Computed values

PBE predicts that LaIr₂As₂ (P4/nmm) has a volume per atom of 19.0 Å^3/atom.